Calculated properties

PdSe [P4_2/m, tetragonal] | GAM | density of states within about 0.4 eV of the Fermi energy 0.524 states/eV per atom
fergusonite LaNbO4 [C2/c], Lu substituting for La, 1 in 4 | PBEsol | substitutional energy 0.44 eV
TeSe3O8 [Pm] | rev-vdW-DF2 (remark: doubtful: the cell and its end members may not have kept one structure) | ΔE_mix vs. Pmc21 SeO2 and Pmc21 TeO2 1.247 meV per atom
paramelaconite (Cu4O3), Cl_{O} center (site 1 of 2), 1 of 12 replaced | r²SCAN | density of states within about 0.4 eV of the Fermi energy 0.265 states/eV per atom | spin polarisation near the Fermi level -37.52 % | total magnetic moment per cell 6.878 μ_B | largest local spin magnetic moment μ_spin 0.612 μ_B